Calculated properties

crystal & space group & method & remark & Debye characteristic temperature from elastic data [K] \\
\hline
Hf4C3N & Pm-3m & PET-OMAD-S (machine-learned potential) & - & 518.8 \\
InGa2P2As & Cm & SevenNet-l3i5 (machine-learned potential) & - & 320.2 \\
Sn2SiGe & Imm2 & DFT (PBE) & doubtful & 275.0 \\
ordered ZnSe0.75Te0.25 & Amm2 & DFT (PBEsol) & - & 258.6 \\